Computed values

DD-RSH-CAM with spin-orbit coupling predicts that Al$_3$AgAs$_2$Se$_2$ (No. 115) has an offset of the lowest direct gap above the band gap calculated with DD-RSH-CAM of 0.00 eV.
DD-RSH-CAM with spin-orbit coupling predicts that ordered CaTe$_{0.5}$S$_{0.5}$ (No. 160) has an offset of the lowest direct gap above the band gap calculated with DD-RSH-CAM of 0.00 eV.